First-principles data

N on O's site in amorphous InGaZnO4 (cooled at 3 K/ps), at an O site originally bonded to Ga at 1.84 Å, In at 2.06 Å, In at 2.12 Å; HISS (remark: a learned potential made the glass; not checked against measurements, and a related check on crystals missed; one site in one model); energy of the oxygen vacancy filling reaction with half a molecule of N2 (defect charge 0 unfilled and -1 filled, Fermi level at the conduction band minimum, negative if favoured): -0.70 eV; energy of the oxygen vacancy filling reaction with half a molecule of N2 (defect charge +2 unfilled and -1 filled, Fermi level at the conduction band minimum, negative if favoured): -1.67 eV
substitutional fluorine impurity (F_O) in amorphous In-Ga-Zn-O of composition In:Ga:Zn = 2:1:1, O site originally coordinated by Ga (1.87 Å) and two In (2.10 and 2.25 Å); HSE06 (relaxed in HSE06) (remark: a learned potential made the glass; not checked against measurements; one site in one model); energy of the oxygen vacancy filling reaction with half a molecule of F2 (defect charge 0 unfilled and +1 filled, Fermi level at the conduction band minimum, negative if favoured): -4.59 eV; energy of the oxygen vacancy filling reaction with half a molecule of F2 (defect charge +2 unfilled and +1 filled, Fermi level at the conduction band minimum, negative if favoured): -4.39 eV
substitutional nitrogen impurity (N_O) in amorphous In-Ga-Zn-O of composition In:Ga:Zn = 1:1:2, O site, d(Zn–O) = 1.92, 1.95 Å and d(In–O) = 2.11 Å in the defect-free cell; HISS (remark: a learned potential made the glass; not checked against measurements, and a related check on crystals missed; one site in one model); energy of the oxygen vacancy filling reaction with half a molecule of N2 (defect charge 0 unfilled and -1 filled, Fermi level at the conduction band minimum, negative if favoured): 0.25 eV; energy of the oxygen vacancy filling reaction with half a molecule of N2 (defect charge +2 unfilled and -1 filled, Fermi level at the conduction band minimum, negative if favoured): -0.44 eV
F_O defect in amorphous Ga2O3, O site, d(Ga–O) = 1.82, 1.84, 1.89 Å in the defect-free cell; DFT-HSE06 (remark: a learned potential made the glass; not checked against measurements; one site in one model); energy of the oxygen vacancy filling reaction with half a molecule of F2 (defect charge 0 unfilled and +1 filled, Fermi level at the conduction band minimum, negative if favoured): -3.40 eV; energy of the oxygen vacancy filling reaction with half a molecule of F2 (defect charge +2 unfilled and +1 filled, Fermi level at the conduction band minimum, negative if favoured): -4.69 eV
substitutional nitrogen impurity (N_O) in amorphous In-Ga-Zn-O of composition In:Ga:Zn = 3:1:1, nearest neighbors of the original O atom: Ga (1.86 Å), Zn (2.06 Å), In (2.34 Å), In (2.48 Å); DFT-HSE06 (remark: a learned potential made the glass; not checked against measurements, and a related check on crystals missed; one site in one model); energy of the oxygen vacancy filling reaction with half a molecule of N2 (defect charge 0 unfilled and -1 filled, Fermi level at the conduction band minimum, negative if favoured): 0.67 eV; energy of the oxygen vacancy filling reaction with half a molecule of N2 (defect charge +2 unfilled and -1 filled, Fermi level at the conduction band minimum, negative if favoured): 2.47 eV
F-for-O substitution in amorphous In-Ga oxide with 1 In to every 5 Ga, O site, d(Ga–O) = 1.85, 1.90, 1.91 Å in the defect-free cell; HISS (remark: a learned potential made the glass; not checked against measurements; one site in one model); energy of the oxygen vacancy filling reaction with half a molecule of F2 (defect charge 0 unfilled and +1 filled, Fermi level at the conduction band minimum, negative if favoured): -3.64 eV; energy of the oxygen vacancy filling reaction with half a molecule of F2 (defect charge +2 unfilled and +1 filled, Fermi level at the conduction band minimum, negative if favoured): -4.99 eV
N on O's site in amorphous In-Ga oxide (In:Ga = 3:1), at an O site originally bonded to Ga at 1.84 Å, Ga at 1.98 Å, In at 2.24 Å, In at 2.43 Å; DFT-HSE06 (remark: a learned potential made the glass; not checked against measurements, and a related check on crystals missed; one site in one model); energy of the oxygen vacancy filling reaction with half a molecule of N2 (defect charge 0 unfilled and -1 filled, Fermi level at the conduction band minimum, negative if favoured): 0.34 eV; energy of the oxygen vacancy filling reaction with half a molecule of N2 (defect charge +2 unfilled and -1 filled, Fermi level at the conduction band minimum, negative if favoured): 1.35 eV
F on O's site in amorphous In-Zn oxide (In:Zn = 1:2), at an O site originally bonded to Zn at 1.96 Å, Zn at 2.03 Å, In at 2.06 Å, In at 2.46 Å; DFT-r2SCAN (remark: a learned potential made the glass; not checked against measurements; one site in one model); energy of the oxygen vacancy filling reaction with half a molecule of F2 (defect charge 0 unfilled and +1 filled, Fermi level at the conduction band minimum, negative if favoured): -4.22 eV; energy of the oxygen vacancy filling reaction with half a molecule of F2 (defect charge +2 unfilled and +1 filled, Fermi level at the conduction band minimum, negative if favoured): -5.83 eV